## triclinic NbAsS5 [P-1]
r²SCAN+rVV10 results
heat of formation: -0.6 eV per atom

## tetragonal Ti-Mo-Al compound Ti9Mo3Al4 [P4/mmm]
r²SCAN results
heat of formation: -0.3 eV per atom

## fresnoite-type K2V3O8
HSE results
heat of formation: -2.5 eV per atom

## triclinic AgNiFe9F30 (silver nickel iron fluoride) [P-1]
r²SCAN+U results
heat of formation: -2.5 eV per atom

## rhombohedral Ge2S3 [R-3]
r²SCAN+rVV10 results
heat of formation: -0.3 eV per atom

## PtTiF7 [P-1]
r²SCAN+rVV10 results
heat of formation: -2.5 eV per atom

## triclinic Cu-In-Al-Bi compound Cu3InAlBi3 [P1]
r²SCAN+rVV10 results
heat of formation: -0.1 eV per atom

## CuZr2MoN4 [Cmc21]
r²SCAN results
heat of formation: -1.1 eV per atom

## triclinic YBiCoS5 (yttrium bismuth cobalt sulfide) [P-1], spin polarisation off
r²SCAN+rVV10 results
heat of formation: -1.0 eV per atom

## trigonal In-Al compound In2Al [P-3]
r²SCAN results
heat of formation: 0.0 eV per atom

## orthorhombic Cr3BO6 [Pnma]
r²SCAN results
heat of formation: -2.5 eV per atom

## ZnGa2As2 [R3m]
r²SCAN+rVV10 results
heat of formation: -0.3 eV per atom